First-principles data

1. non-crystalline InGaZnO$_{4}$, O atom (bonded to 1 In, 2 Ga and 1 Zn; 3.37 Å from the defect) at interstitial H (charge -1; as a hydroxyl; nearest metals Zn at 2.4 Å, In at 2.6 Å, In at 2.6 Å, Zn at 2.8 Å and In at 3.2 Å): LAK on r²SCAN geometries (remark: such values missed their lab check; a learned potential made the glass; it may ionize in a larger cell; metals trap two of the electrons, and in HSE06 such forms are almost never as stable as charge +1; includes a lasting rearrangement of the glass) C_Q(¹⁷O) 3.61 MHz